C6H4N10S2Zn [C2/c]; r²SCAN+rVV10; constant-volume specific heat capacity at 298 K 0.823 kJ/(kg K)
SiSeS [P21/c]; r²SCAN+rVV10; constant-volume specific heat capacity at 298 K 0.455 kJ/(kg K)
CdAl4As4Se [R3m]; DFT-r2SCAN; constant-volume specific heat capacity at 298 K 0.373 kJ/(kg K)
K3LuSb2 [Ibam]; r²SCAN+rVV10; constant-volume specific heat capacity at 298 K 0.274 kJ/(kg K)
Gd2ZrO5 [Cmcm]; DFT-r2SCAN; constant-volume specific heat capacity at 298 K 0.331 kJ/(kg K)
CaCr2Se4 [P2/m]; DFT-r2SCAN; constant-volume specific heat capacity at 298 K 0.356 kJ/(kg K)
Ag2S2O7 [P-1]; DFT-r2SCAN; constant-volume specific heat capacity at 298 K 0.481 kJ/(kg K)
CoTeO3 [Pnma]; r²SCAN+U; constant-volume specific heat capacity at 298 K 0.427 kJ/(kg K)
Rb2SnCl6 [Fm-3m]; r²SCAN+rVV10; constant-volume specific heat capacity at 298 K 0.424 kJ/(kg K)
Ag2MnSiSe4 [Pmn21]; r²SCAN+rVV10; constant-volume specific heat capacity at 298 K 0.304 kJ/(kg K)
alpha-cristobalite-type BeF2; DFT-r2SCAN; constant-volume specific heat capacity at 298 K 1.05 kJ/(kg K)
TiWO4 [P2/m]; r²SCAN+U; constant-volume specific heat capacity at 298 K 0.382 kJ/(kg K)
Th2N2Te [I4/mmm]; DFT-r2SCAN; constant-volume specific heat capacity at 298 K 0.171 kJ/(kg K)
Cs4BiSbCl12 [I41/amd]; r²SCAN+rVV10; constant-volume specific heat capacity at 298 K 0.333 kJ/(kg K)
Ag2C2O5 [P1]; DFT-r2SCAN; constant-volume specific heat capacity at 298 K 0.462 kJ/(kg K)
Mg3Ta2O8 [Cmce]; DFT-r2SCAN; constant-volume specific heat capacity at 298 K 0.424 kJ/(kg K)
HgCd4Te5 [R3m]; r²SCAN+rVV10; constant-volume specific heat capacity at 298 K 0.189 kJ/(kg K)
Ca3P2 [Ia-3]; r²SCAN+rVV10; constant-volume specific heat capacity at 298 K 0.631 kJ/(kg K)
NaGaBr4 [Pnma]; r²SCAN+rVV10; constant-volume specific heat capacity at 298 K 0.349 kJ/(kg K)
calcite-type ScBO3 [R-3c]; DFT-r2SCAN; constant-volume specific heat capacity at 298 K 0.751 kJ/(kg K)
wurtzite-derived Mg2PN3; DFT-r2SCAN; constant-volume specific heat capacity at 298 K 0.774 kJ/(kg K)
orthorhombic LiCuVO4; DFT-r2SCAN; constant-volume specific heat capacity at 298 K 0.704 kJ/(kg K)
CaY2Te2Se2 [P2/m]; r²SCAN+rVV10; constant-volume specific heat capacity at 298 K 0.267 kJ/(kg K)
triclinic NiV2O6; r²SCAN+U; constant-volume specific heat capacity at 298 K 0.629 kJ/(kg K)
CdBeTe2 [Pmc21]; r²SCAN+rVV10; constant-volume specific heat capacity at 298 K 0.242 kJ/(kg K)
BaY2Te4 [Cmcm]; r²SCAN+rVV10; constant-volume specific heat capacity at 298 K 0.207 kJ/(kg K)
SrNi(SO4)2 [R-3]; r²SCAN+U; constant-volume specific heat capacity at 298 K 0.580 kJ/(kg K)
GaIrS3 [P21/m]; r²SCAN+rVV10; constant-volume specific heat capacity at 298 K 0.305 kJ/(kg K)
BaCaGe [Pnma]; DFT-r2SCAN; constant-volume specific heat capacity at 298 K 0.291 kJ/(kg K)
Ca6HfS8 [Fm-3m]; DFT-r2SCAN; constant-volume specific heat capacity at 298 K 0.508 kJ/(kg K)
Na2Mn(SO4)2·2H2O [P21/c]; r²SCAN+U; constant-volume specific heat capacity at 298 K 0.863 kJ/(kg K)
Mg2TaN3 [C2/c]; DFT-r2SCAN; constant-volume specific heat capacity at 298 K 0.395 kJ/(kg K)